At the PBE+D3(BJ) level, TiMoSe3Te (space group P3m1) (on the lattice of WMoSe3Te) shows a mean distance to the closest neighbouring atom of 2.559 Å and a mean bond length between the Ti site and its 6 nearest neighbours of 2.534 Å.

According to PBEsol, wurtzite InP (space group P63mc) has a formation enthalpy of -0.22 eV atom⁻¹. Experiment gives InP (F-43m) a formation enthalpy of -88.7 kJ/mol (298 K).

At the PBEsol level, In3N2As (space group Imm2) shows a mean density of states in a window of roughly ±0.2 eV centred on EF of 0.098 states/eV per atom.

According to PET-OMAD-S (machine-learned potential), orthorhombic silver zinc gallium sulfide (AgZn2GaS4) (space group Pmn21, #31) has a formation enthalpy of -0.67 eV atom⁻¹.

At the GFN1-xTB (tight binding) level, NbMo3S8 (space group Imm2) (+1.6% biaxial strain in the (010) plane) shows an average volume per atom of 17.8 A^3/atom.

According to PBE, orthorhombic barium titanium oxide (space group C2221, #20) (+0.5% [001] uniaxial strain) has a harmonic mean of the directional hole effective masses of 1.789 m₀, a strain-induced change in total energy of 0.191 meV atom⁻¹ and a uniaxial stress (+ tensile, − compressive) of 1.116 GPa.

According to PET-OMAD-S+D3(BJ) (machine-learned potential), PbSi5C6 (space group P31m) has a modulus of rigidity (Hill average) of 151.1 GPa, an E_VRH of 362.7 GPa, an elastic tensor component C11 of 421.0 GPa, an elastic tensor component C12 of 116.0 GPa, an elastic tensor component C13 of 60.73 GPa and an elastic tensor component C33 of 498.0 GPa.

At the PBEsol level, monoclinic Ti2GeSi3 (space group C2, #5) ((001) in-plane biaxial strain of -4.5%, no out-of-plane cell relaxation) shows a mean density of states in a window of roughly ±0.2 eV centred on EF of 0.362 states/eV per atom and a mean biaxial stress (tension positive) of -20.48 GPa.

At the PBE+D3(BJ) level, rhombohedral Sb2Se2Te (space group R-3m, #166) shows a lowest optical phonon frequency at Γ (imaginary shown as negative) of 58.14 cm-1.

At the vdW-DF-C09 level, cubic NaTaO3 (space group Pm-3m) (+4.5% shear strain between [110] and [001]) (remark: doubtful) shows a harmonic mean of the directional hole effective masses of 1.601 m₀.

According to PBE+U, hexagonal Gd-Mn-Pb-Bi compound Gd3MnPb3Bi2 (space group P63/mcm, #193) has an average volume per atom of 27.8 A^3/atom.

At the WC level, rhombohedral cobalt monoaluminide (space group R-3m, #166) shows a net magnetic moment μ of 0.35 μ_B/atom.

At the PBE level, cubic Ga4Sb3Bi (space group P-43m, #215) (+2.4% (001) biaxial strain) shows an average volume per atom of 31.6 A^3/atom.

According to PBE, a 2D sheet of SnGeBi4Te8 has an ionization potential (IP) of 4.05 eV.

At the LDA level, graphite (carbon) (space group P63/mmc, #194) (-0.8% (0001) biaxial strain) shows a calculated energy gap of 0.00 eV. In the lab, unstrained C (graphite, P63/mmc) shows a band gap of 0.0 eV (0 K).

According to PBE, tetragonal strontium ruthenium tin oxide (Sr2RuSnO6) (space group P4/mcc, #124) has a net magnetic moment μ of 0.20 μ_B/atom.